| crystal | space group | case | method | remark | result |
|---|---|---|---|---|---|
| amorphous In-Ga-Zn oxide (In:Ga:Zn = 1:3:2) | - | defect-free | LAK ΔSCF on r²SCAN geometries | such values missed their lab check; a learned potential made the glass | change in the mean binding-energy difference O 1s less Ga 2p (relative to crystalline β-Ga2O3, mean over 8 quenched samples) -0.15 eV; change in the mean binding-energy difference O 1s less Ga 2p (relative to crystalline β-Ga2O3, lowest of 8 quenched samples) -0.27 eV; change in the mean binding-energy difference O 1s less Ga 2p (relative to crystalline β-Ga2O3, highest of 8 quenched samples) -0.06 eV; scatter (1σ) of the change in the mean binding-energy difference O 1s less Ga 2p (over 8 quenched samples) 0.07 eV; change in the mean binding-energy difference O 1s less In 3d (relative to crystalline In2O3, mean over 8 quenched samples) 0.27 eV; change in the mean binding-energy difference O 1s less In 3d (relative to crystalline In2O3, lowest of 8 quenched samples) 0.04 eV |
| clean (100) surface of MgO | - | C atom (bonded to N and 3 C; one of 2 alike) of intact adsorbed SiH2(NHtBu)2, surface coverage 0.71 nm⁻² | HSE06 ΔSCF on r²SCAN+rVV10 geometries | its lab check passed, but had no case like this | core-level C 1s binding energy (from the vacuum level of the adsorbate-free surface, calibrated to one measured line) 290.61 eV |
| amorphous In-Ga oxide (In:Ga = 1:1) | - | Ga atom (neighbours O at 1.85, 1.86 and 1.86 Å; nearest metal Ga at 3.05 Å; 1.95 Å from the defect) with the most spin in its sphere at an O vacancy holding one H (charge 0; as H on metal; the missing O was bonded to 2 In and 1 Ga; nearest metals Ga at 2.0 Å, In at 2.0 Å, In at 2.1 Å, In at 3.7 Å and Ga at 3.7 Å) | HSE06 on r²SCAN geometries | a learned potential made the glass; it may ionize in a larger cell; this form is never the stable one in HSE06 | net s spin on the atom (in its PAW sphere) 0.153 electrons; net p spin on the atom (in its PAW sphere) 0.108 electrons; net d spin on the atom (in its PAW sphere) 0.008 electrons |
| the reaction HCOOH* → HCO* + OH* on Mo(110) precovered with 2.9 (CH3)3CN per nm² | - | 1.75 nm² cell | harmonic transition-state theory on r²SCAN+rVV10//rev-vdW-DF2 | the same calculation in rev-vdW-DF2 missed its lab check on clean surfaces' barriers | log10 of the forward rate constant in s⁻¹ (200 °C) 9.7; log10 of the forward rate constant in s⁻¹ (300 °C) 10.3; log10 of the forward rate constant in s⁻¹ (400 °C) 10.8; log10 of the backward rate constant in s⁻¹ (300 °C, per site at unit coverages) -3.5 |
| wurtzite GaN | No. 186 | Mg-B pair (Mg_Ga–B_Ga), charge 0, spin 1/2, about C1 symmetry, nucleus: Ga with 4 N at 1.88 to 1.95 Å, 1.94 Å from the atom with the most spin | HSE | the isotropic part lacks core polarization | isotropic ⁶⁹Ga hyperfine coupling a -94.1 MHz; axial ⁶⁹Ga hyperfine coupling b (A∥ = a + 2b) 0.73 MHz |
| clean (110) surface of In0.5Ga0.5As | - | Cl atom (in Cl3Si; bonded to Si; one of 3 alike) of reacted SiCl4 (split into Cl3Si (on As) and Cl (on Ga)), surface coverage 0.69 nm⁻² | HSE06 ΔSCF on r²SCAN+rVV10 geometries | not checked against measurements; the alloy is an ordered stand-in; other products may be lower | core-level Cl 2p3/2 binding-energy shift (relative to Cl bonded to Si in gaseous SiCl4) -1.84 eV |
| extra germanium atom in amorphous SiOₓ where x = 1.5 | - | charge state 0, ground-state site in each structural model, averaged over models | PBEsol on r²SCAN geometries | not checked against measurements; the glass is a bond-switching model | solution energy (against bulk Ge) 1.86 eV; solution energy (against a free Ge atom) -2.29 eV |
| reaction Al(CH3CH(CH2)CH3)2* + ZrCp2Cl2* → Al(CH3CH(CH2)CH3)2Cl* + ZrCp2Cl* on Al-terminated D023-ZrAl3(110) | - | - | harmonic transition-state theory on optB88-vdW//rev-vdW-DF2 | the same calculation in rev-vdW-DF2 missed its lab check on barriers | log10 of the forward rate constant in s⁻¹ (200 °C, per site at unit coverages) 5.1; log10 of the forward rate constant in s⁻¹ (300 °C, per site at unit coverages) 6.1; log10 of the forward rate constant in s⁻¹ (400 °C, per site at unit coverages) 6.8; log10 of the backward rate constant in s⁻¹ (300 °C, per site at unit coverages) 3.1 |
| pristine (001) facet of monoclinic-phase ZrO2 | - | ordered monolayer of the carboxylic acid C5H10O2 (R-COOH → RCOO* + H*, R = butyl, H* on a surface anion), surface density 3.73 molecules per nm², 1 in each cell | rev-vdW-DF2 | not checked against measurements; the surface may rebuild to a lower form; includes a rearrangement of the surface | reaction energy per molecule (from the uncoated surface and the gas, negative if favourable) -2.47 eV; reaction energy per area (from the uncoated surface and the gas, negative if favourable) -9.2 eV/nm² |
| La-doped InGaZnO4 (R3m, 11.1% of Zn sites substituted, 1.4×10²¹ cm⁻³) | - | crystalline, separate Ga and Zn layers, periodic dopants (q = 0), undoped r2SCAN cell, w/o SOC | LAK on r²SCAN geometries | the same calculation in HSE06 missed its lab check | calculated change in the band gap (undoped host with as many electrons in jellium) 0.017 eV; rise of the absorption edge (undoped host with as many electrons in jellium) 1.343 eV; optical effective mass (undoped host with as many electrons in jellium) 0.465 m_e; unscreened plasma energy (undoped host with as many electrons in jellium) 2.01 eV |
| the reaction SiH2Cl2* → SiHCl2* + H* on Si-terminated MnP-type RhSi(011) (axes b < a < c) precovered with 8.8 Cl per nm² | - | 1.58 nm² cell | harmonic transition-state theory on RPBE//rev-vdW-DF2 | - | log10 of the reaction probability per collision from the gas (300 °C, if the layer doesn't block it) -24.0 |
| one Au adatom on strained Cu(110) (ε_xx = ε_yy = +3%) | - | - | RPBE | the same calculation in r2SCAN+rVV10 missed its lab check on metal adatoms | adsorption energy from the free atom (negative if bound) -2.909 eV |
| Ga vacancy near the In0.5Ga0.5As(110)/Al2O3 interface | - | 9.1 Å into the In0.5Ga0.5As from interface 2, the lower (110) face of In0.5Ga0.5As against Al2O3, at a site bonded to 4 As, Fermi level at the VBM of In0.5Ga0.5As, against α-Ga | r²SCAN | one site in one model; not checked against measurements | formation energy (charge -1) 3.65 eV; formation energy (charge -2) 3.69 eV; formation energy (charge -3) 4.05 eV |
| gas-phase dissociation GeMe3Et → GeMe3 + C2H5 | - | - | CCSD(T)//ωB97X-D3(BJ) | not checked against measurements | bond dissociation energy at 0 K 3.35 eV |
| Ru at the Ir(111)/Ti(0001) coincidence interface | - | solute on the most compressed Ir site, 1 solute per 1.02 nm², 16:13 surface-cell match, 13.9° rotation, Ti strained 2.7% and 2.7% | r²SCAN | not checked against measurements; an idealized interface, with no sites tried inside the Ti; the interface's composition is only metastable; a lower structure may exist | segregation energy from a substitutional site in bulk Ir (negative if bound) 0.04 eV |
| wurtzite CdS | - | Br replacing S (Br_S) | HSE | this method missed its lab check | highest stable charge 1 e; lowest stable charge 0.00 e |
| Zn_i point defect near the interface of a-HfO2 on a-InGaZn4O7 | - | 3.9 Å into the amorphous InGaZn4O7 from interface 2, bonded to 4 O at charge +2 | HSE | one site in one model; the defect moves or rebonds away from this site | net spin moment (charge state +2) 0.00 μB; length of the Zn atom's shortest bond, to O (charge state +2) 1.879 Å; intrinsic atomic orbital (IAO) charge of the Zn atom (charge state +2) 1.47 e |
| HfO2:(Y,Ta) in the polar Pca2₁ phase, on 6.25% and 6.25% of cation sites respectively | - | ε = 0% (biaxial), (001) film, Hf28Y2Ta2O64 SQS supercell, uniform P reversal along the tetragonal-mediated path | r²SCAN | the same calculation in r2SCAN+rVV10 missed its lab check; real films switch at far lower fields | intrinsic coercive field from the path's steepest slope (forward) 15.2 MV/cm; intrinsic coercive field from the path's steepest slope (backward) 15.8 MV/cm |
| reaction 5 TaCl5(g) + 7/2 H2(g) + 6 NH3(g) → Ta5N6(s) + 25 HCl(g) | - | - | optB88-vdW//rev-vdW-DF2 | this method missed its lab check, putting depositions too far uphill | electronic reaction energy 11.93 eV; reaction free energy with each gas at 1 bar (200 °C) 4.16 eV; reaction free energy with each gas at 1 bar (300 °C) 2.91 eV; reaction free energy with each gas at 1 bar (400 °C) 1.65 eV |
| A-La2O3 | - | interstitial O (O_i), net spin moment: 1 μB for charge -1, 0 μB for charge -2 | HISS + one-dimensional multiphonon theory with HSE06 coupling | one charge is never the lowest (negative U); the carrier changes its orbital on the way; the host also self-traps holes; from an extrapolated curve; depends on where the coupling is taken; such values missed their lab check badly, and real capture can be far faster | direct multiphonon capture cross-section at 300 K (hole capture at charge -2) 1.1e-15 cm² |
| HfO2(-111) (monoclinic), bare then modified, O ⟶ 2 Cl at 3.1 nm⁻² | - | recoil ejection of Hf from the surface, outward normal recoil of Hf (5 Hf-O, 1 Hf-Cl surface bonds, depth 2.63 Å below the top atom), cell area 1.31 nm², 0 K | r²SCAN molecular dynamics | not checked against measurements; may be off, as the trajectory didn't conserve energy well; it probably has to squeeze past another atom; from the kinematics of one elastic head-on hit from behind, so not a sputtering threshold | minimum He ion energy to give the threshold recoil 256 eV; minimum Ne ion energy to give the threshold recoil 60.2 eV; minimum Ar ion energy to give the threshold recoil 36.8 eV; minimum Kr ion energy to give the threshold recoil 25.3 eV; minimum Xe ion energy to give the threshold recoil 22.5 eV; minimum electron energy to give the threshold recoil 934 keV |
| α-cristobalite SiO2(101) with 4.9 single silanols per nm² | - | band of the O-H stretch of OH bonded to Si (one mode per cell) at the reacting site before the step Zn-O-H* + HfCl4 → Zn-O-HfCl3* + HCl (earlier: ZnMe2 binds at O-H and loses Me as CH4, then H2O replaces the grafted group's Me with OH, releasing CH4), 1.6 nm² cell | r²SCAN+rVV10 | such values missed their lab check in r2SCAN+rVV10 | harmonic wavenumber 3786 cm-1; anharmonic wavenumber (Morse estimate) 3598 cm-1; harmonic wavenumber with D in place of H 2757 cm-1 |
| diamond(111):H at full coverage (one H per topmost C atom) | - | ordered monolayer of the alkene C20H40 (C-H* + R-CH=CH2 → C-CH2CH2R*, R = octadecyl), surface density 5.21 molecules per nm², 2 in each cell | rev-vdW-DF2 | this kind of calculation missed its lab check; such tilts were far too large | mean tilt of the tails from the surface normal 24.5 degrees |
| non-crystalline In–Ga–Zn oxide with [In]:[Ga]:[Zn] = 1:2:1 | - | O atom (bonded to 1 In, 1 Ga and 2 Zn; 3.43 Å from the defect) at interstitial H (charge -1; as a hydroxyl; nearest metals Ga at 2.5 Å, Ga at 2.5 Å, Ga at 2.8 Å, In at 2.8 Å and In at 3.0 Å) | r²SCAN | such values missed their lab check; a learned potential made the glass; it may ionize in a larger cell; metals trap two of the electrons, and in HSE06 such forms are almost never as stable as charge +1; includes a lasting rearrangement of the glass; the sign means little, as η is near 1 | quadrupole coupling C_Q of ¹⁷O -3.56 MHz; field-gradient asymmetry η 0.90 |
| tetragonal ordered Ga0.5Al0.5Sb | No. 115 | K interstitial (K_i), chemically ordered alloy | DD-RSH-CAM | - | distance from the K atom to its nearest neighbour, Ga (charge +1) 2.86 Å |
| zinc-blende CdTe | F-43m | Sr on Cd's site, with the pure elements as reservoirs | HSE | not checked against measurements | formation energy with Fermi level in mid gap -1.54 eV; most stable charge with Fermi level in mid gap 0.00 e; formation energy with Fermi level at valence band top (charge 0) -1.54 eV |
| 4H-SiC(0001) with a monolayer of H (one on each outermost Si atom) | - | etch step (*C)2Si(OH)2 + H2O(g) + H2O(g) → (*C)Si(OH)3 + *CH + H2O(g) (H2O breaking the Si-C back bond, with a second H2O as the proton's relay; once the site has reacted with 1 H2O), A_cell = 0.98 nm² | transition-state theory on RPBE//r²SCAN+rVV10 | r2SCAN+rVV10 missed its lab check on barriers; a higher saddle may lie on the way; on the hexagonally stacked one of this polytype's two terraces | log10 of the rate constant of crossing the barrier in s⁻¹ (from the adsorbed state, 25 °C) -42.3; log10 of the rate constant of crossing the barrier in s⁻¹ (from the adsorbed state, 250 °C) -19.7; log10 of the rate constant of crossing the barrier in s⁻¹ (from the adsorbed state, 600 °C) -7.8 |
| (0001)-oriented beta-Si3N4 with surface concentrations of 6.0 NH2/nm2 and 6.0 NH/nm2 | - | reaction N-SiH2(NH2)* + NH3 → N-SiH(NH2)2* + H2 (co-reactant's ligand exchange; following N-H* + SiH2(NEt2)2 → N-SiH2(NEt2)* + HNEt2 and then N-SiH2(NEt2)* + NH3 → N-SiH2(NH2)* + HNEt2; the grafted Si is bonded to one NH of the surface), A_cell = 1.50 nm² | transition-state theory on r²SCAN+rVV10 | this method missed its lab check on barriers | log10 of the rate of crossing the barrier in s⁻¹ (from the gas at 1 Torr, per free site, 100 °C) -13.3; log10 of the rate of crossing the barrier in s⁻¹ (from the gas at 1 Torr, per free site, 200 °C) -10.2; log10 of the rate of crossing the barrier in s⁻¹ (from the gas at 1 Torr, per free site, 300 °C) -8.2; log10 of the rate of crossing the barrier in s⁻¹ (from the gas at 1 Torr, per free site, 400 °C) -6.7; log10 of the rate constant of crossing the barrier in s⁻¹ (from the adsorbed state, 100 °C) -8.5; log10 of the rate constant of crossing the barrier in s⁻¹ (from the adsorbed state, 200 °C) -4.3 |
| amorphous Ga-Zn oxide (Ga:Zn = 1:5) | - | O atom (bonded to 4 Zn at 1.94 to 2.01 Å), defect-free, quenched sample 6 | r²SCAN | such values missed their lab check; a learned potential made the glass | quadrupole coupling C_Q of ¹⁷O -1.88 MHz; field-gradient asymmetry η 0.73 |
| orthorhombic (Pca2_1) ZrO2(001) ferroelectric capacitor with Ti-terminated TiN(111) electrodes at zero bias | - | 8 cation planes thick, rock-salt TiN strained to fit the film, abrupt single-domain model, polarization counted from cubic fluorite, with 1/2 O removed for each outermost cation at its top interface, polarized toward the top interface | LDA on r²SCAN+rVV10 geometries | not checked against measurements; a band edge is near the Fermi level in r2SCAN+rVV10, so carriers may spill into the film; electrons in the film probably pin an interface's barrier; a band edge is near the Fermi level in r2SCAN+rVV10, so carriers may spill into the film in the reference capacitor; electrons in the film probably pin an interface's barrier in the reference capacitor | shift of the top interface's electron barrier from the stoichiometric interface's -0.02 eV |
| alpha-Ga2O3 | R-3c | Hf on Ga's site, charge +1 | HSE06 (partly with r²SCAN force constants) + T-matrix | not checked against measurements; the defect's scattering is probably a little low; a charged defect's resonance can depend on the cell's size | lowest resonant phonon-scattering frequency (sharp or broad, from the scattering phase shifts) 3.2 THz |
| hydrogen-terminated germanium (111) with one Ge-H bond per top-layer atom | - | etch step Cl2(g) → Cl (on a further Ge) + Cl (on a further Ge), with the surface's Ge-Ge and Ge-Ge parted, and Ge-H formed (the first reaction of Cl2 near the Ge-Ge back bond of (*Ge)2GeCl2; once the site has reacted with 1 HCl), A_cell = 1.25 nm² | HSE06-D3(BJ)//r²SCAN+rVV10 | its electronic state is in doubt; its k-points omit Γ, so the gap may be too wide | calculated gap of the thin slab with its surface states (at the transition state) 0.25 eV |